Calculated properties

Task: estimate the r2SCAN with HSE06 band edges result for a substitutional Br impurity at the S site (BrS) in antifluorite Na2S (growth conditions most conducive to defect formation).
Answer: energy of defect formation with the Fermi level at the gap centre -0.73 eV

Q: What does r2SCAN with HSE06 band edges give for a substitutional Co impurity at the Ta site (Co_Ta) in O5 Ta1 V1 (P21/c, #14) (4e site, x = 0.06, y = 0.25, z = 0.36, in the growth limit that most favours the defect)?
A: The energy of defect formation with the Fermi level at the gap centre is 2.72 eV.

Q: What does r2SCAN with HSE06 band edges give for a native S interstitial (S_i) in B2 S4 Sr1 (P21/c, #14) (growth conditions most conducive to defect formation) (remark: further charges may be stable)?
A: The energy of defect formation with the Fermi level at the gap centre is 0.78 eV.

Task: estimate the r2SCAN+rVV10 with HSE06 band edges result for a Se vacancy defect (VSe) in ordered WSe0.5S1.5 (P-6m2, #187) (growth conditions most conducive to defect formation).
Answer: energy of defect formation with the Fermi level at the gap centre 1.61 eV

Task: estimate the r2SCAN with HSE06 band edges result for a native O interstitial (O_i) in O12 Sc6 Te1 (R-3, #148) (growth conditions most conducive to defect formation).
Answer: energy of defect formation with the Fermi level at the gap centre 2.45 eV

Task: estimate the r2SCAN with HSE06 band edges result for Bi on the Sr site (BiSr) in Aurivillius-phase SrBi2Nb2O9 (Cmc21, #36) (growth conditions most conducive to defect formation) (remark: further charges may be stable).
Answer: energy of defect formation with the Fermi level at the gap centre -1.00 eV

Task: estimate the r2SCAN+rVV10 with HSE06 band edges result for a substitutional Te impurity at the Sb site (TeSb) in cubic CsK2Sb (growth conditions most conducive to defect formation) (remark: further charges may be stable).
Answer: energy of defect formation with the Fermi level at the gap centre 0.25 eV

Q: What does r2SCAN with HSE06 band edges give for a substitutional C impurity at the O site (CO) in O9 S2 Zn3 (P21/m, #11) (2e site, x = 0.63, y = 0.25, z = 0.26, in the growth limit that most favours the defect)?
A: The energy of defect formation with the Fermi level at the gap centre is 4.40 eV.